Zr₄PTe₅ (C2/m, No. 12) / r²SCAN+rVV10 / bandgap calculated with spin–orbit coupling (SOC): 0.00 eV
Y₆P₂Te₃S (C2/m, No. 12) / HSE06 / bandgap calculated with spin–orbit coupling (SOC): 0.00 eV